First-principles data

Formula  Space group  System  Method  Remark  Result
Li2NdIn  Fm-3m  -  PET-OMat-S (machine-learned potential)  not the ground state  volume 21.5 Å³ per atom
AlInN2  C2/m  -  SevenNet-0 (machine-learned potential)  -  formation energy -0.31 eV per atom
PdPtSbSn  P3m1  -  PET-OMAD-S (machine-learned potential)  without LO-TO splitting  highest zone-center phonon 204 cm⁻¹
ZrMn2  Fd-3m  on the lattice of ZrZn2  DFT-PBE  -  mean distance to the nearest neighbour 2.767 Å; mean distance from the Mn site to its 6 nearest neighbours 2.617 Å
K2TaNbO6  R-3m  -  DFT (LDA)  -  density 5.992 g/cm³; mean distance to the nearest neighbour 2.142 Å; lattice constant a 5.600 Å; lattice constant c 27.43 Å; mean distance from the K site to its 3 nearest neighbours 2.795 Å
Sr3NCl3  Pm-3m  -  DFT-PBEsol  without LO-TO splitting  highest zone-center phonon 240 cm⁻¹
BaSrGe2O6  P4/mmm  -  SevenNet-0 (machine-learned potential)  -  shear modulus (Hill average) 99.12 GPa; Young's modulus (Hill average) 243.9 GPa; elastic constant C11 246.5 GPa; elastic constant C12 104.4 GPa; elastic constant C13 100.9 GPa; elastic constant C33 249.9 GPa
In6As5N  P31m  -  AM05  doubtful: it includes the strain energy of another functional's geometry  formation energy -0.11 eV per atom
PtPd2Ni  Pmm2  -  PET-OMat-S (machine-learned potential)  -  shear modulus (Hill average) 54.80 GPa; Young's modulus (Hill average) 149.7 GPa; Poisson's ratio (Hill average) 0.365; longitudinal speed of sound in a polycrystal 4.377 km/s; transverse speed of sound in a polycrystal 2.015 km/s; elastic Debye temperature 278.2 K
Ag2Cu3AuSn2  Pm  -  DFT-PBE  -  density of states within about 0.2 eV of the Fermi level 0.264 states/eV per atom
TiMo2  Fmmm  -  revTPSS  -  density of states within about 0.2 eV of the Fermi level 1.046 states/eV per atom; mean Fermi velocity 4.505 10⁵ m/s
CdGa5  P-6m2  -  DFT (LDA)  -  volume 17.9 Å³ per atom